DFT results

formula & symmetry & case & method & remark & E$_{vac}$ − E$_{CBM}$ [eV] \\
\hline
titanium diselenide (001) & Fd$\bar{3}$m & film thickness 5.0 Å & PBEsol & - & 5.18 \\
Zr2Sn3Se10 & C2/m & sheet, 2 layers & LDA & - & 5.48 \\
WSTe & - & nanosheet & HSE06 & - & 3.57 \\
K2PbSeTe & P21/m & (010) surface, 11.3 Å film & HSEsol & - & 2.47 \\
SrRuPF (100) & P4/nmm & film thickness 4.0 Å & PBEsol & - & 4.00 \\
ordered GaP$_{0.2}$Sb$_{0.8}$ (100) & Imm2 & film thickness 8.5 Å & LDA & - & 4.23 \\
francium nickel sulfide Fr$_{2}$Ni$_{3}$S$_{4}$ & Fmmm & (110) face, film thickness 10.1 Å & r2SCAN & - & 3.45 \\
In$_{3}$SeF$_{7}$ & P3m1 & nanosheet, layer number N = 1 & HISS & doubtful & 3.82 \\
Hf3PtS8 & - & neutral S vacancy (site 2 of 4) in a sheet, 36-atom cell & HLE16 & - & 6.52 \\
lithium tin bromide LiSnBr$_{3}$ & - & nanosheet & r2SCAN & - & 3.48 \\
Ga5PAs4 & I-4m2 & (100) surface, 6.0 Å film & r2SCAN & - & 4.79 \\
barium metaniobate (010) & C2/m & film thickness 7.8 Å & HISS & - & 1.83 \\
Bi2Sb4SeTe8 & Cm & sheet, 2 layers & HSEsol & doubtful & 4.29 \\
ZrS$_{2}$Br$_{2}$ & C2/m & nanosheet, layer number N = 1 & r2SCAN+D3(BJ)-ATM & - & 4.55 \\
strontium cadmium antimonide Sr$_{2}$CdSb$_{2}$ & Cmc2$_{1}$ & (100) face, film thickness 7.1 Å & HSE06 & - & 3.32 \\
intermetallic Sr$_{2}$MgBi$_{2}$ (100) & Cmc2$_{1}$ & film thickness 7.3 Å & PBEsol & - & 3.66 \\